[PBEsol] TiO2/ZrO2 superlattice (anatase structure, (100) orientation), 1 and 1 cation planes in turn, stress-free, space group P21/m, the ideal anatase cell's axes, single domain at 0 K and fixed strain (remark: the same calculation in r2SCAN+rVV10 missed its lab check): relative permittivity perpendicular to the layers, evaluated between ±1 MV/cm = 22.3, out-of-plane polarisation induced by a field of 1 MV/cm = 1.88 μC cm⁻², capacitive energy density with an electric field of 1 MV/cm across the layers = 0.94 J/cm³
[ωB97M-V/SMD//B3LYP-D4] first transition state in the aqueous cleavage of the Si-O bond of Si(OH)3-OCH3 (a cluster model of deposited SiO2) by HF with H3O⁺, 3 further explicit waters, etchant at 1 mol/L, its parts already together, associative path; at this point: Si-F forms and 3 H transfers: WBI(Si–O_leaving) = 0.60, net atomic charge of the silicon centre from intrinsic atomic orbitals = 1.91 e, IAO partial charge of the leaving oxygen atom = -0.71 e, Wiberg bond order of the Si–F bond being formed = 0.19
[r²SCAN + SOC + Boltzmann transport with a constant mean free path] KAg2 [P63/mmc], r2SCAN structure (remark: the same calculation in r2SCAN missed its lab check): apparent carrier concentration from the magnitude of the mean Hall coefficient at 295 K = 2.98 ×10²² cm⁻³, Hall mobility per nanometre of carrier mean free path (T = 295 K) = 1.03 cm² V⁻¹ s⁻¹
[scalar-relativistic MP2] isolated neutral N–Zn atom pair, lowest electronic state found, head-on collision, by centre-of-mass energy (remark: not checked against measurements; less sure, as one determinant describes the pair poorly): r_min at 1 eV = 1.630 Å, r_min at 3 eV = 1.417 Å
[LDA] wurtzite AlN with O on 6.25% of the anion sites and compensating vacancies on 2.08% of the cation sites, (0001) film at -2% biaxial strain, Al47N45O3 cell (remark: not checked against measurements): unit-cell dimension a = 3.028 Å, unit-cell edge c = 4.991 Å
[HSE06] alpha-quartz silica [No. 154], Nb_Si, in its lowest form at each charge (remark: the supercell may bias an open shell's anisotropy; not checked against measurements): shift of the defect formation energy on -1.5% hydrostatic volume change, q = -1, Fermi level pinned at the valence band maximum = 68 meV, shift of the defect formation energy on +1.5% hydrostatic volume change, q = -1, Fermi level pinned at the valence band maximum = -68 meV, strain-induced shift in formation energy under -2% in-plane biaxial strain on (001), q = -1, E_F = E_VBM = 155 meV, strain-induced shift in formation energy under +2% in-plane biaxial strain on (001), q = -1, E_F = E_VBM = -200 meV, ΔE_form (-1% strain, uniaxial stress ∥ [100], q = -1, E_F at VBM, most stable orientation) = 7 meV, ΔE_form (+1% strain, uniaxial stress ∥ [100], q = -1, E_F at VBM, most stable orientation) = -72 meV
[PBEsol] Cu at the bcc Mo Σ11 (332)[1-10] symmetric tilt boundary, one solute atom per 0.93 nm² (remark: only its sign in r2SCAN was checked against measurements): Rice-Wang change in cleavage work per impurity atom (negative when embrittling), impurity at its minimum-energy site on either cleaved surface = -0.43 eV
[a collision-limit estimate on ωB97M(2)//PBE0-D3(BJ)] gas-phase reaction BCpCl2 → BCl2 + Cp (remark: not checked against measurements): upper-limit estimate of log10(k_∞ / s⁻¹) at T = 200 °C = -21.0, upper-limit estimate of log10(k_∞ / s⁻¹) at T = 300 °C = -13.9, upper-limit estimate of log10(k_∞ / s⁻¹) at T = 400 °C = -9.0
[optB88-vdW//rev-vdW-DF2] surface reaction SiBr2Cl(a) → SiBr2(a) + Cl(a) on the Si termination of TiSi(210) (unit cell axes b < c < a) (remark: the same calculation in rev-vdW-DF2 missed its lab check): barrier height from the adsorbed reactant to the transition state = 0.17 eV
[r²SCAN+rVV10] 7 at.% F-doped silica glass (SiOF) modeled as Si36F8O68, one triplet O2 molecule, at one cell's bottleneck, in a ring of 7 Si and 7 O atoms, centred 2.06 Å from the nearest atom of the undisturbed glass, closest contact O to O 2.57 Å, at the transition state (remark: the glass is a bond-switching model; the search can miss sites where the gas takes an electron or reacts): guest harm. vib. freq. (highest, glass fixed) = 1610 cm⁻¹, 2nd highest harmonic normal-mode frequency of the gas species with the glass network fixed = 250 cm⁻¹, ω_harm of the guest (3rd highest mode, fixed host) = 180 cm⁻¹, harmonic wavenumber ν̃ of the 4th highest guest mode in a rigid glass matrix = 180 cm⁻¹, harmonic wavenumber ν̃ of the 5th highest guest mode in a rigid glass matrix = 150 cm⁻¹
[PBEsol ΔSCF on r²SCAN+rVV10 geometries] amorphous InGaZnO4 surface at a coverage of 6.9 OH per nm², C atom (bonded to 3 H and C; one of 2 alike) of intact adsorbed AlMe2(OiPr), coverage 0.86 per nm² (remark: its lab check passed, but had no case like this; one small patch, and a learned potential made the glass; the surface is metastable, as it has a lower form; a bond of the surface opens): C 1s binding energy (referenced to the vacuum level of the adsorbate-free surface, calibrated to one measured line) = 289.38 eV
[ωB97M-V//ωB97X-D3(BJ)] gas-phase ion-pair dissociation e⁻ + PF2Br → PFBr⁺ + F⁻ + e⁻ (remark: not checked against measurements): E_th (thermochemical, 0 K) = 10.47 eV
[rev-vdW-DF2] reaction Co(EtCp)* → Co(cyclo[C(CHCH3)CHCHCHCH])* + H* on Si-terminated CoSi2(111) (remark: this method puts whole depositions too far uphill): surface reaction energy ΔE, each adsorbate in its own cell = 0.11 eV
[r²SCAN-D4/SMD//B3LYP-D4] Si–Si scission in Si(SiH3)2(OH)-SiH3 (Si cluster model) by HO2⁻ in water without O–O scission, 3 further explicit waters, etchant at 1 mol/L, associative path (remark: this method missed its lab check): complexation free energy at 25 °C (reactant complex minus separated reactants) = -21.2 kJ mol⁻¹, Gibbs free energy of the first transition state (Si-O bond formation) relative to the separated reactants at 25 °C = 17.5 kJ mol⁻¹, Gibbs free energy of the first intermediate (adduct) relative to the separated reactants at 25 °C = -0.7 kJ mol⁻¹, free energy of the Si–Si cleavage transition state TS2 at 25 °C relative to the reactants at infinite separation = 36.1 kJ mol⁻¹, ΔG of the second intermediate vs. separated reactants (bond broken, new group bound to the center, 25 °C) = 16.4 kJ mol⁻¹, Gibbs free energy of TS3 (H transfer) relative to the separated reactants at 25 °C = 10.0 kJ mol⁻¹
[rev-vdW-DF2] an adlayer of hfac on Cu(111), 1.41 nm² cell, hfac: hexafluoroacetylacetonate (remark: lies above a mixture of thinner and denser layers in rev-vdW-DF2): φ (coverage 1.4 nm⁻²) = 5.00 eV, q_Bader per adsorbate (average, 1.4 nm⁻²) = -0.82 e
[DD-RSH-CAM] corundum-type gallium oxide, Na_Ga (remark: a charge may not be stable; the host's gap may be too wide): (4+/3+) CTL above the VBM = 1.21 eV, (4+/3+) CTL below the CBM = 4.68 eV, (3+/2+) CTL above the VBM = 1.41 eV, (3+/2+) CTL below the CBM = 4.49 eV, (0/−) CTL above the VBM = 1.99 eV, (0/−) CTL below the CBM = 3.90 eV
[rev-vdW-DF2//r²SCAN+rVV10] clean Si(001)-2×1 with one C atom just underneath the site, reaction GeH4(g) → GeH3* + H* (dissociative adsorption) at the two atoms of one dimer (bare Si and bare Si), 2.36 nm² cell (remark: r2SCAN+rVV10 missed its lab check on barriers; a barrierless path may exist): barrier height referenced to the adsorbed state = 0.29 eV, TS energy vs. separated reactants = -0.11 eV, reverse barrier = 2.22 eV, overall kinetic barrier (largest cumulative energy climb between any state and a later one) = 0.29 eV
[ωB97M-V//ωB97X-D3(BJ)] the gas-phase dissociation IrH2F⁻ → IrH2⁻ + F (remark: not checked against measurements; unsure, as CCSD(T) disagrees; a ground state's spin is unsure): dissociation energy (T = 0 K) = 5.60 eV
[a collision-limit estimate on CCSD(T)//PBE0-D3(BJ)] the gas-phase reaction Ga(CH2SiMe3)Cl2 → GaCl2 + CH2SiMe3 (remark: not checked against measurements): upper-limit estimate of log10(k_∞ / s⁻¹) at T = 200 °C = -16.7, upper-limit estimate of log10(k_∞ / s⁻¹) at T = 300 °C = -10.3, upper-limit estimate of log10(k_∞ / s⁻¹) at T = 400 °C = -5.8
[PBE0-D3(BJ)//ωB97X-D3(BJ)] dissociative attachment of a free electron to HNSi (gas phase, products NH⁻ and Si), parent molecule: iminosilylene (remark: not checked against measurements): E_th (thermochemical, 0 K) = 6.02 eV
[B2GP-PLYP-D3(BJ)//ωB97X-D3(BJ)] RuF(NH2) + F channel of gas-phase RuF2(NH2) dissociation (remark: not checked against measurements; a ground state's spin is unsure): 0 K bond dissociation energy = 3.92 eV
[LDA on r²SCAN geometries] gallium nitride [No. 186], glide on (10-10) with slip vector 1/3[-12-10], between atomic planes 1.82 Å apart, under 2% tensile biaxial strain in the plane (remark: not checked against measurements): unstable SFE with both in-plane and out-of-plane relaxation = 2611 mJ/m²
[ωB97X-D3(BJ)] gaseous Zr(vinyl)(OMe)3⁻, doublet, anion of: trimethoxo(vinyl)zirconium (remark: the ion is at best metastable): largest oxygen–zirconium–oxygen bond angle = 146 degrees
[optB88-vdW//rev-vdW-DF2] CH4 adsorbed on Hf/N-terminated HfN(100) (remark: the same calculation in rev-vdW-DF2 missed its lab check; the program warned about an electronic state): binding energy to the surface (negative if bound) = -0.25 eV